At the revPBE level, CsErZnTe3 (Cmcm, no. 63) shows a formation enthalpy of -1.11 eV per atom.
Experimentally, CuAl2O4 (Fd-3m) has a formation enthalpy of -1823 kJ/mol (298 K). At the PET-OMATPES (a learned potential that was trained on r2SCAN), at its own relaxed structure and not DFT's level, CuAl2O4 (Fd-3m) shows a formation enthalpy of -2.53 eV per atom.